Computed values

## amorphous mixed oxide of indium, gallium and zinc in the atomic proportions 5:1:3, O atom (bonded to 2 In and 2 Zn; 3.86 Å from the defect) at interstitial H (charge -1; as H on metal; nearest metals Zn at 1.7 Å, Ga at 1.7 Å, Zn at 2.8 Å, Zn at 2.9 Å and Ga at 3.1 Å)
LAK on r²SCAN geometries results
remark: such values missed their lab check; a learned potential made the glass; usually not the lowest form at this charge; includes a lasting rearrangement of the glass
quadrupole coupling C_Q of ¹⁷O: 2.45 MHz

## 1T-SnS2 (monolayer, free-standing), defect: Ag adatom
r²SCAN+rVV10 results
remark: depends on the cell's size; a carrier spreads over the cell; not checked against measurements
binding energy of the free neutral atom to the sheet (positive if bound): 1.79 eV

## gas-phase protolysis Ir(EtCp)(chd) + HCOOH → Ir(HCOO)(chd) + EtCpH, EtCpH: 1-ethylcyclopentadiene, chd: 1,3-cyclohexadiene
ωB97X-D3(BJ) results
activation entropy at 298 K and 1 bar (from separated reactants, singlet path): -174.1 J/(mol K)
zero-point contribution to the activation enthalpy (from separated reactants, singlet path): -12.4 kJ/mol

## gaseous bis(1-dimethylamino-2-methyl-2-propoxo)tin (Sn(dmamp)2), C atom (bonded to O and 3 C; one of 2 alike), isolated molecule
r²SCAN on r²SCAN+rVV10 geometries results
Bader charge of C (ground state): 0.63 e
Bader charge of C (with the core hole, counting its charge): -0.49 e
range of the initial-state C 1s shifts over the like atoms (highest less lowest): 0.10 eV

## isolated slab with 6 metal-atom layers built from bulk ferroelectric Pca21 ZrO2 in the (100) orientation, polar axis [001], replacements of 3 O by 2 N, 1 per side per 26 Å² cell
LDA on r²SCAN+rVV10 geometries results
remark: not checked against measurements
surface energy (mean of both faces, relative to the crystal and free NH3 and H2O at 0 K): 5.2 J/m2
energy relative to the bulk monoclinic (P21/c) phase and free NH3 and H2O at 0 K: 1438.7 meV per cation
energy of the crystal that it was cut from relative to the bulk monoclinic (P21/c) phase: 40.1 meV per cation
energy change from the bare film (per 3 O replaced by 2 N, taking up NH3 and giving off H2O, negative if favorable): 5.601 eV
magnitude of the difference between its faces' vacuum levels: 0.04 eV

## amorphous AlOF, reaction Al(NMe2)2* + F* → Al vacancy + AlF(NMe2)2(g) at a top Al atom (originally bonded to 4 F and 2 O), in a rebuilt form of the surface, 1.39 nm² cell
r²SCAN+rVV10 results
remark: not checked against measurements; one site of one small amorphous model
desorption energy of the etch product: 5.87 eV

## Te on Se's site in free-standing monolayer 1T-HfSe2
rev-vdW-DF2 results
remark: a lower bound, as the guest's own compounds aren't counted; not checked against measurements
formation energy when neutral (Hf-rich, with Te from solid Te): -1.07 eV
formation energy when neutral (Se-rich, with Te from solid Te): 0.84 eV

## InGaZnO4 in the amorphous state, Zn atom (bonded to 4 O; 2.76 Å from the defect) at interstitial H (charge +1; as a hydroxyl; nearest metals Ga at 2.5 Å, In at 2.6 Å, In at 2.8 Å, Zn at 2.8 Å and Ga at 2.8 Å)
LAK on r²SCAN geometries results
remark: such values missed their lab check; a learned potential made the glass
quadrupole coupling C_Q of ⁶⁷Zn: -28.0 MHz